Crystal	Space group	Case	Functional	Remark	Result
a free-standing (-101) film of 7 cation layers cut from monoclinic (P21/c) HfO2	-	bare	r2SCAN+rVV10	not checked against measurements	surface formation energy (mean of both faces) 1.85 J/m2; ΔE vs. bulk monoclinic (P21/c) 571.6 meV per cation; magnitude of the vacuum-level step across the film 0.00 eV
a free-standing (100) film of 2 cation layers cut from rutile (P42/mnm) SnO2	-	bare	r2SCAN+rVV10	not checked against measurements	surface formation energy (mean of both faces) 1.65 J/m2; total energy referenced to the bulk rutile structure (space group P42/mnm) 1563.2 meV per cation; magnitude of the vacuum-level step across the film 0.00 eV
vacuum-separated ZrO<sub>2</sub> (100) slab containing 6 cation planes and constructed from the antipolar orthorhombic structure (space group Pbca)	-	reference cell for hkl: 10.1 × 5.3 × 5.1 Å, adsorbate loading per face: 1 HCl per 27 Å²	HSE06 on r2SCAN+rVV10 geometries	not checked against measurements	surface formation energy (mean of both faces, relative to the crystal and free HCl at 0 K) 0.65 J/m2; energy with respect to the bulk monoclinic (P21/c) phase and isolated HCl at 0 K 235.1 meV per cation; polymorph energy of the bulk from which the slab was cut, measured from the monoclinic (P21/c) bulk 55.1 meV per cation; ΔE<sub>ads</sub> per HCl vs. the bare slab (exothermic if negative) -1.846 eV
a free-standing (110) film of 6 cation layers cut from tetragonal (P42/nmc) Hf0.5Zr0.5O2	-	indexed on a 3.6 × 3.6 × 5.2 Å cell, Hf and Zr in alternate planes, at +1.5% biaxial strain, bare, held to its symmetry	r2SCAN+rVV10	not checked against measurements; keeps its phase only while its symmetry is held	surface formation energy (mean of both faces, relative to the equally strained crystal) 2.28 J/m2; E − E<sub>bulk</sub>(monoclinic P21/c, unstrained) 755.3 meV per cation; energy relative to the most stable structure found for this film 207 meV per cation; magnitude of the vacuum-level step across the film 0.00 eV
NiSi2	Fm-3m	(331) surface, outer planes as cut: Si/Ni/Si/Si at depths of 0.0/0.3/0.6/1.2 Å	r2SCAN+rVV10//rev-vdW-DF2	not checked against measurements	surface formation energy 1.52 J/m2
dinickel silicide (Ni<sub>2</sub>Si)	Pnma	(101) facet, outer planes as cut: Ni/Si/Ni/Ni at depths of 0.0/0.3/0.5/0.6 Å, axes: 5.0 × 3.7 × 7.0 Å	RPBE//rev-vdW-DF2	not checked against measurements	surface formation energy 1.65 J/m2
freestanding anatase (I41/amd) TiO<sub>2</sub> (001) slab with 6 cation layers	-	2×2 supercell, 2 × (O adsorbed as peroxide) per 57 Å² cell on each surface	LDA on r2SCAN+rVV10 geometries	not checked against measurements	surface formation energy (mean of both faces, relative to the crystal and free O2 at 0 K) 1.08 J/m2; peroxide formation energy per added O, referenced to the clean slab and O<sub>2</sub> (negative = exothermic) -0.433 eV; magnitude of the vacuum-level step across the film 0.01 eV
ruthenium (Ru)	P6<sub>3</sub>/mmc	(11-28) facet, off-cut from (0001), not reconstructed	RPBE on rescaled PBEsol geometries	not checked against measurements	surface formation energy 2.82 J/m2